Simulation summary

B11 TiAu
functional: TM
DOS within ~0.4 eV of EF: 0.578 states/eV per atom

intermetallic Ta₃Nb₈ in C2/m, #12, neutral tantalum on the niobium site (next to 3 Nb and 5 Ta), 33-atom supercell
functional: r2SCAN
DOS within ~0.4 eV of EF: 1.347 states/eV per atom

YB6 in Pm-3m, F substituting for B, 1 in 24
functional: LDA
DOS within ~0.4 eV of EF: 0.135 states/eV per atom

ZrPdAs in P31m
functional: PBEsol
DOS within ~0.4 eV of EF: 0.587 states/eV per atom